Simulation summary

According to r²SCAN, Mg2CdHf3N6 (P31m) has a volume of 13 Å³/atom.
According to GGA-PBEsol, Hg3STe2 (Cmc21) has a volume of 31 Å³/atom.
According to r2SCAN+rVV10, YAgOSe (R-3m) has a volume of 18 Å³/atom.
At the r2SCAN+SOC level, Pd3PtCd2 (P4/mmm) shows a volume of 16 Å³/atom.